Calculated properties

[r2SCAN+rVV10] RbLuHf2O6 (space group P-3m1): atomic volume = 13 Å3/atom